MoYN2 (Pnma), O as a dilute alloying solute; r2SCAN; heat of solution of O on N's site: -4.46 eV; heat of solution of O on N's site at saturation: 0.18 eV; change of volume by one atom of O on N's site: 0.0 Å³